DFT results

amorphous SiO2 with a surface F density of 4.1 nm⁻², tricarbonyl(trimethylenemethane)ruthenium adsorbed, 1.45 nm² cell / r2SCAN+rVV10 (remark: not checked against measurements; one patch of a glass that a learned potential made; the slab has a lower form) / adsorption energy for molecular (undissociated) adsorption, negative if favourable -0.70 eV